Calculated properties

trigonal ordered Hg₀.₅Zn₀.₅Se (P3m1), ε_biax = -1.6% in the (10-10) plane by HSE06 hybrid DFT => computed direct band gap 0.785 eV
tetragonal Ge₅HfN₈ (I-4) by PBE0@PBE => computed direct band gap 3.476 eV